Computed values

[r2SCAN molecular dynamics] pristine Pt(111), one impact of a neutral 6.8 eV Xe atom, 45° off-normal incidence, aimed along a line 0.88 Å from one top-layer Pt atom and 1.29 Å from another, substrate temperature 0 K, depths relative to the highest substrate atom, negative above it (remark: one trajectory, not a mean): depth of the projectile (at 119.5 fs) = -1.86 Å, depth of the projectile (at 143 fs) = -1.96 Å, depth of the projectile (at 202.8 fs) = -2.79 Å, depth of the projectile (at 232.1 fs) = -3.25 Å, depth of the projectile (at 261.4 fs) = -3.70 Å, depth of the projectile (at 320.4 fs) = -4.60 Å
[r2SCAN molecular dynamics] bare W(100), one impact of a neutral 8 eV He atom, incident along the normal, on a line that passes 1.36 Å from W at the top and 1.23 Å from W 1.5 Å below the top, slab at 0 K, depths below the host's highest atom, negative above it (remark: one trajectory, not a mean): depth of the projectile (at 0.7 fs) = -3.22 Å, depth of the projectile (at 4 fs) = -2.57 Å, depth of the projectile (at 7.3 fs) = -1.92 Å, depth of the projectile (at 10.8 fs) = -1.27 Å, depth of the projectile (at 14.6 fs) = -0.64 Å, depth of the projectile (at 19.1 fs) = -0.08 Å
[r2SCAN molecular dynamics] F-passivated 2×1 Si(100) surface with each dimer atom capped by a single F, one impact of a neutral 35 eV Ar atom, incident along the normal, on a line that passes 1.31 Å from Si 2.5 Å below the top and 0.63 Å from Si 3.9 Å below the top, slab at 0 K, depths below the host's highest atom, negative above it (remark: one trajectory, not a mean): depth of the projectile (at 31.4 fs) = -0.09 Å, depth of the projectile (at 36.7 fs) = 0.55 Å, depth of the projectile (at 59.6 fs) = 2.59 Å, depth of the projectile (at 69.5 fs) = 2.84 Å, depth of the projectile (at 237.8 fs) = 3.89 Å, depth of the projectile (at 360.8 fs) = 2.22 Å